OH/H-terminated Si(100)-(2×1) (one of each per dimer, all OH on the same side of the dimer row), O atom (in CH2O2; bonded to H and C) of reacted HCOOH (inserted into a surface Si-Si bond), θ = 0.85 nm⁻²; HSE06 ΔSCF on r²SCAN+rVV10 geometries (remark: not checked against measurements; other products may be lower); O 1s core-level shift with respect to the O atom bound to H and C in gaseous HCOOH: -3.30 eV
F_O in a-InGaZnO$_{4}$ (cooling rate 3 K/ps), O site coordinated by two Zn (2.02, 2.10 Å) and two In (2.07, 2.12 Å) in the pristine host, Fermi level at CBM, relative to ½F$_{2}$ and ½O$_{2}$; HISS (remark: a learned potential made the glass; not checked against measurements; one site in one model; the ion has left its site, so it's more like an interstitial near a neutral vacancy); defect formation energy, q = -1: 0.26 eV
HCHO/Mo(321) adsorption system; detailed balance with unit sticking on RPBE//rev-vdW-DF2 (remark: the same calculation in rev-vdW-DF2 missed its lab check on binding energies); log10 of the thermal desorption rate constant k$_{des}$ in s⁻¹ at 200 °C: -1.0; log10 of the thermal desorption rate constant k$_{des}$ in s⁻¹ at 300 °C: 2.2; log10 of the thermal desorption rate constant k$_{des}$ in s⁻¹ at 400 °C: 4.3
amorphous Ga-Zn oxide (Ga:Zn = 1:5), O atom (bonded to 4 Zn; 3.05 Å from the defect) at an O vacancy (charge +2; the missing O was bonded to 4 Zn; nearest metals Zn at 2.1 Å, Zn at 2.3 Å, Zn at 2.3 Å, Zn at 2.4 Å and Zn at 2.9 Å); DFT-r2SCAN (remark: not checked against measurements; a learned potential made the glass; without the cell's charged background, about 0.2 eV higher per unit of positive charge; with the core hole its sign may differ); ΔE$_{B}$(O 1s, initial state) with respect to the pristine-film O average: 0.27 eV; initial-state oxygen 1s core-electron binding energy minus that of the same atom without the defect: -0.14 eV
neutral Ge atom interacting with a neutral Pb atom in vacuum, lowest-energy state found, with respect to the isolated atoms; scalar-relativistic ωB97M-V (remark: not checked against measurements; lacks spin-orbit coupling, which matters here); interaction energy ΔE$_{int}$ at 1.8 Å: 4.602 eV; interaction energy ΔE$_{int}$ at 2 Å: 0.674 eV; interaction energy ΔE$_{int}$ at 2.2 Å: -1.257 eV; interaction energy ΔE$_{int}$ at 2.4 Å: -1.972 eV
corundum-type gallium sesquioxide, C$_\text{Ga}$; DFT-r2SCAN; distance between C and its nearest neighbor O in the +1 charge state: 1.30 angstrom; off-center displacement of C (charge state +1): 0.82 angstrom
gas-phase reaction Ru(CH2CHCHCH2)(PhEt) → Ru(CH2CHCHCH2) + PhEt, PhEt: ethylbenzene; CCSD(T)//PBE0-D3(BJ) (remark: not checked against measurements); reaction enthalpy at 298 K: 338.0 kJ/mol
dissociation of SnF$_{2}$I⁻ into SnFI⁻ and F in the gas phase; ωB97M-V//ωB97X-D3(BJ) (remark: not checked against measurements); fragmentation energy at 0 K: 5.43 eV
monoclinic (P21/c) Hf0.5Zr0.5O2 with W on 6.25% of the cation sites and compensating vacancies on 3.12% of the cation sites, stress-free, one quasi-random Zr15Hf14W2O64 cell; DFT-HSE06 (remark: not checked against measurements); calculated band gap E$_{g}$ (counting any defect levels): 3.95 eV
B4C (Cm), interstitial Cl; DFT-r2SCAN (remark: this charge state isn't settled); distance between Cl and its nearest neighbor B in the +1 charge state: 1.62 angstrom; distance between Cl and its nearest neighbor B in the -2 charge state: 1.70 angstrom; distance between Cl and its nearest neighbor B in the -3 charge state: 1.66 angstrom
Ta-for-Al substitution at the (10-10) 180° domain wall of wurtzite-structure AlN, IDB* zigzag wall, q = +2, 185 Å² of wall per defect, wall kept planar as it moves; PBEsol on r²SCAN+rVV10 geometries (remark: not checked against measurements; uncorrected for its images' field, which can attract the wall); migration barrier for the domain-wall step through the defect, easier direction: 4.763 eV; domain-wall step barrier through the defect, harder direction: 4.925 eV; overall energy barrier for the domain wall to pass the defect, easier direction: 5.709 eV; overall energy barrier for the domain wall to pass the defect, harder direction: 5.709 eV
the gas-phase dissociation AlH2(NEtMe2)⁻ → AlH2⁻ + NEtMe2; ωB97M-V//ωB97X-D3(BJ) (remark: not checked against measurements); fragmentation energy at 0 K: 0.41 eV
quartz-type germanium(IV) oxide, Y$_\text{Ge}$; r²SCAN with HSE06 band edges + a polaron self-interaction correction (remark: this method missed its lab check on levels); zero-phonon line energy E$_{ZPL}$ for capture of an electron by the defect with charge 0: 3.04 eV; relaxation energy for electron capture in charge state 0: 1.33 eV; average phonon energy for electron capture in charge state 0: 51 meV; lower bound on the HR factor for electron capture at charge 0: 26.2; configuration-coordinate crossing-point barrier for electron capture by the 0 charge state: 0.54 eV; FWHM at 300 K of the luminescence from electron capture by a centre of charge 0: 0.71 eV
gas-phase reaction HfCp2Cl2 + NH3 → HfCp2Cl(NH2) + HCl; ωB97M-V//PBE0-D3(BJ) (remark: not checked against measurements); reaction enthalpy at 298 K: 92.4 kJ/mol; Gibbs free energy of reaction at 298 K and 1 bar: 92 kJ/mol; Gibbs free energy of reaction at 500 K and 1 bar: 92 kJ/mol; Gibbs free energy of reaction at 700 K and 1 bar: 90 kJ/mol
regular Al-O bond near the a-Al$_{2}$O$_{3}$/a-InGaZnO$_{4}$ interface, 0.8 Å into the amorphous Al2O3 from interface 2, total charge 0, reaction: Al-O + H2 → Al-H + H-O; DFT-HSE06 (remark: one path at one site in one model; not checked against measurements); relative energy of the initial state (zero: separated neutral site and H$_{2}$ gas molecule): 0.77 eV; transition-state energy relative to the isolated neutral site and gas-phase H$_{2}$: 1.34 eV
the aqueous cleavage of the Ge-Ge bond of GeH2F-GeH3 (a cluster model of germanium) by F⁻, 3 further explicit waters, etchant at 1 mol/L, direct path with no adduct; LC-ωPBE-D3(BJ)/SMD//B3LYP-D4 (remark: this method missed its lab check; the change with temperature is unreliable; ωB97M-V's barriers for Ge and SiGe are far above those from measured etch rates); log10 of the pseudo-first-order Eyring rate constant per bond in s⁻¹ at 80 °C and 1 mol/L etchant: -10.1
orthorhombic-phase Hf$_{0.5}$Zr$_{0.5}$O$_{2}$ with TiN(111) top and bottom electrodes and 5.6 O atoms added per nm², O atom (bonded to 1 B at 1.49 Å, 3 Hf at 2.17 to 2.27 Å and 1 Zr at 2.65 Å; bonded to the added B; 2.6 Å into the orthorhombic Hf0.5Zr0.5O2 from the electrode's outer plane that the polarization points towards) at interstitial B (1.6 Å into the orthorhombic Hf0.5Zr0.5O2 from the electrode's outer plane that the polarization points towards) in a stack; LAK ΔSCF on r²SCAN geometries (remark: atoms' shifts narrowly missed their lab check; one small model of the interface; the oxide has a head-to-head domain wall; includes a wider rearrangement of the stack; atoms move off their sites); O 1s core-level shift (CLS) referenced to the same atom in the defect-free cell: 0.41 eV
the reaction Ni(CH2CHCH2)* → Ni(CH2CHCH)* + H* on Si-terminated NiSi2(111); optB88-vdW//rev-vdW-DF2 (remark: the same calculation in rev-vdW-DF2 missed its lab check; the barrier may be too low, as DFT didn't follow the whole path); E$_{a}$ from the adsorbed reactant: 1.90 eV
Al1 Zr2 (I4/mcm); DFT-HSE06 (remark: not checked against measurements); areal ballistic conductance for transport normal to the (001) plane: 0.598 ×10¹⁵ S/m²; areal ballistic conductance for transport normal to the (100) plane: 0.451 ×10¹⁵ S/m²; areal ballistic conductance for transport normal to the (110) plane: 0.451 ×10¹⁵ S/m²; areal ballistic conductance for transport normal to the (101) plane: 0.608 ×10¹⁵ S/m²; areal ballistic conductance for transport normal to the (111) plane: 0.575 ×10¹⁵ S/m²; ⟨G/A⟩ in the ballistic limit, averaged over all plane normals: 0.538 ×10¹⁵ S/m²
Al(N(CH3)2)F2 adsorbed on Al/Co-terminated CoAl(110); detailed balance with unit sticking on optB88-vdW//rev-vdW-DF2 (remark: the same calculation in rev-vdW-DF2 missed its lab check on binding energies); log10 of the thermal desorption rate constant k$_{des}$ in s⁻¹ at 200 °C: -5.6; log10 of the thermal desorption rate constant k$_{des}$ in s⁻¹ at 300 °C: -1.5; log10 of the thermal desorption rate constant k$_{des}$ in s⁻¹ at 400 °C: 1.4
gaseous RuO2F2⁻, doublet, anion of: difluorodioxoruthenium; PBE0-D3(BJ)//ωB97X-D3(BJ); E$_{el}$(quartet) − E$_{el}$(doublet): 0.27 eV
GaCl(NSi$_{2}$H$_{6}$) + Cl⁻ channel of DEA to gaseous GaCl$_{2}$(NSi$_{2}$H$_{6}$); ωB97M-V//ωB97X-D3(BJ) (remark: not checked against measurements); E$_{th}$ (thermochemical, 0 K): 0.68 eV
perovskite phase of LaLuO$_{3}$, P21/m phase, (001) film, biaxial strain of -1%; HSE06 on r²SCAN+rVV10 geometries (remark: not checked against measurements; 4f levels left out); calculated band gap E$_{g}$: 6.57 eV
neutral Br atom interacting with a neutral Ir atom in vacuum, lowest-energy state found, with respect to the isolated atoms; scalar-relativistic CCSD(T) (remark: not checked against measurements); interaction energy ΔE$_{int}$ at 0.5 Å: 3177.7 eV; interaction energy ΔE$_{int}$ at 0.6 Å: 1663.5 eV; interaction energy ΔE$_{int}$ at 0.7 Å: 940.2 eV; interaction energy ΔE$_{int}$ at 0.8 Å: 563.8 eV; interaction energy ΔE$_{int}$ at 0.9 Å: 348.4 eV; interaction energy ΔE$_{int}$ at 1 Å: 217.4 eV
amorphous In-Ga-Zn oxide (In:Ga:Zn = 1:3:6), O atom (neighbours Ga at 1.84 Å (which has 4 O), Zn at 2.11 Å (4 O), Zn at 2.17 Å (4 O), In at 2.19 Å (5 O)), defect-free, quenched sample 1, 1 eV broadening, energy scale calibrated to ZnO's measured peak; r²SCAN with half a core hole (remark: such values missed their lab check; a learned potential made the glass); leading-edge position of the O K-edge XAS at σ$_{abs}$ = 0.25 Mb: 532.02 eV; O K-edge XAS centroid (528–548 eV): 538.75 eV; 1st peak energy in O K-XANES (of 2 peaks): 534.4 eV; O K-edge absorption peak energy (2nd of 2 peaks): 538.2 eV
Ag (Fm-3m), Co on Ag's site; RPBE (remark: the same calculation in PBEsol missed its lab check); relaxation volume: -5.9 Å^3; slope of the defect formation energy versus biaxial strain in the (111) plane (tensile positive): 32 meV/%; dE_f/dε (uniaxial stress ∥ [100], tensile ε > 0): 4 meV/%
initially bare Ru(0001), after adsorbing 1.3 F per nm², reaction F(g) → F(surface), 0.76 nm² cell; r²SCAN+rVV10 (remark: this method missed its lab check); integral reaction energy at this coverage, averaged from zero coverage: -4.22 eV
bare Cu2O(111), ordered monolayer of the phosphonic acid C18H39O3P (R-PO(OH)2 → RPO3H* + H*, R = octadecyl, H* on a surface anion), 3.23 molecules per nm², 1 per cell; optB88-vdW on rev-vdW-DF2 geometries (remark: not checked against measurements; a non-stoichiometric surface may be more stable; includes a rearrangement of the surface); energy of reaction per attached molecule starting from the unfunctionalised substrate and the gas (negative if downhill): -4.26 eV
HfF$_{4}$ (100), reaction HfCl* + F* + HCl(g) → HfCl2* + HF(g) at a top Hf atom (originally bonded to 6 F), A = 1.52 nm² per surface cell; HSE06-D3(BJ)//r²SCAN+rVV10 (remark: not checked against measurements; a state may be metastable); ligand uptake energy (negative = exothermic): 0.26 eV
non-crystalline In–Ga–Zn oxide with [In]:[Ga]:[Zn] = 2:1:1, In atom (with a share of the trapped electrons; neighbours O at 2.18, 2.20, 2.22 and 2.23 Å; nearest metal In at 3.09 Å; 2.04 Å from the defect) at an O vacancy (charge 0; the missing O was bonded to 3 In and 1 Zn; nearest metals In at 1.8 Å, In at 2.0 Å, Zn at 2.1 Å, In at 2.6 Å and Ga at 3.3 Å); LAK on r²SCAN geometries (remark: such values missed their lab check, which had only other elements; a learned potential made the glass); ¹¹⁵In NMR quadrupolar coupling parameter C_Q: 141 MHz; asymmetry parameter η of the electric field gradient tensor: 0.85
reaction MoH2Cp2* → MoH2(cyclo[CCHCHCHCH])(Cp)* + H* on Si-terminated tetragonal MoSi2(112); r²SCAN+rVV10//rev-vdW-DF2 (remark: the same calculation in rev-vdW-DF2 missed its lab check; the surface itself rearranges; the barrier may be too low, as DFT didn't follow the whole path; a much lower path may exist); E$_{a}$ from the adsorbed reactant: 1.29 eV; transition-state energy relative to the gas-phase reactant: -0.16 eV
gas-phase dissociation Mo(NtBu)2(NMe2)⁺ → Mo(NtBu)2 + NMe2⁺; ωB97M-V//ωB97X-D3(BJ) (remark: not checked against measurements; a ground state's spin is unsure; the ion is taken intact, though it has a lower isomer); fragmentation energy at 0 K: 5.97 eV